According to ωB97X-D3(BJ), the gas-phase oxidative-addition TS for Mo(C$_6$H$_6$)(CO)$_2$ + CH$_3$OH → MoH(C$_6$H$_6$)(CH$_3$O)(CO)$_2$ (singlet path) has a modulus of the imaginary frequency ω‡ of 1045 cm⁻¹, a length of the additional C-H bond between the two reactants of 1.83 angstrom, a Mayer bond order for the additional inter-reactant C-H bond of 0.15 and a q$_{Hirshfeld}$ (first reactant fragment) of 0.23 e.

According to ωB97X-D3(BJ), the transition state of the gas-phase reaction Hf(CH3O)(MeCp)2(CH3) + cyclo[OSiH2OSiH2OSiH2] → Hf(OSiH2OSiH2OSiH2CH3)(CH3O)(MeCp)2 (singlet path; second reactant: a molecular model of a siloxane ring of three Si; surface modeled: silica) has a modulus of the imaginary frequency ω‡ of 117 cm⁻¹ and a q$_{Hirshfeld}$ (first reactant fragment) of 0.14 e.

At the ωB97X-D3(BJ) level, the transition state of the gas-phase protolysis SiH2I2 + CH3CH2OH → SiHI2OCH2CH3 + H2 (singlet path) shows a modulus of the imaginary frequency ω‡ of 1374 cm⁻¹, a length of the additional Si-H bond between the two reactants of 1.89 angstrom, a Mayer bond order for the additional inter-reactant Si-H bond of 0.18 and a q$_{Hirshfeld}$ (first reactant fragment) of -0.16 e.

According to ωB97X-D3(BJ), the transition state of the gas-phase ligand exchange MoHCp(CO)3 + Zn(C2H5)2 → Mo(C2H5)Cp(CO)3 + ZnH(C2H5) (singlet path) has a modulus of the imaginary frequency ω‡ of 305 cm⁻¹, a length of the additional Mo-Zn bond between the two reactants of 2.76 angstrom, a Mayer bond order for the additional inter-reactant Mo-Zn bond of 0.30 and a q$_{Hirshfeld}$ (first reactant fragment) of 0.12 e.

According to ωB97X-D3(BJ), the transition state of the gas-phase oxidative addition Ru(CH2CHCH2)2 + N2H4 → Ru(CH2CHCH2)2(NH2)2 (singlet path, step 2 of 2) (remark: spin-contaminated) has a modulus of the imaginary frequency ω‡ of 1059 cm⁻¹, a q$_{Hirshfeld}$ (first reactant fragment) of -0.07 e and a magnitude of the net spin population on the first reactant's atoms of 0.39.

According to ωB97X-D3(BJ), the transition state of the gas-phase abstraction SiCl(CH3)3 + OH → SiCl(CH2)(CH3)2 + H2O (doublet path) has a modulus of the imaginary frequency ω‡ of 1167 cm⁻¹, a q$_{Hirshfeld}$ (first reactant fragment) of 0.10 e and a net spin population (α − β) on the first reactant moiety of 0.39.

At the ωB97X-D3(BJ) level, the transition state of the gas-phase silylation Ni(CH2CHCH2)Cp + Si2Cl6 → Ni(SiCl3)Cp + SiCl3CH2CHCH2 (singlet path, step 1 of 2) shows a modulus of the imaginary frequency ω‡ of 109 cm⁻¹, a length of the additional Ni-Si bond between the two reactants of 2.71 angstrom, a Mayer bond order for the additional inter-reactant Ni-Si bond of 0.32 and a q$_{Hirshfeld}$ (first reactant fragment) of 0.29 e.

According to B3LYP-D4/C-PCM, the first transition state in the aqueous oxidation of the Ge-Si bond of Ge(GeH3)(SiH3)(OH)-SiH3 (a cluster model of SiGe) by peracetic acid (3 further explicit waters, etchant at 1 mol/L, multistep oxidation; at this point: Si-O forms) (remark: the vibrations don't confirm a saddle) has a modulus of the imaginary frequency ω$_i$ of 22 cm⁻¹.

At the ωB97X-D3(BJ) level, the transition state of the gas-phase ligand exchange NbH3Cp2 + Zn(C2H5)2 → NbH2(C2H5)Cp2 + ZnH(C2H5) (singlet path) shows a modulus of the imaginary frequency ω‡ of 308 cm⁻¹, a length of the additional Nb-Zn bond between the two reactants of 2.79 angstrom, a Mayer bond order for the additional inter-reactant Nb-Zn bond of 0.32, a length of the additional H-Zn bond between the two reactants of 2.01 angstrom, a Mayer bond order for the additional inter-reactant H-Zn bond of 0.16 and a q$_{Hirshfeld}$ (first reactant fragment) of 0.16 e.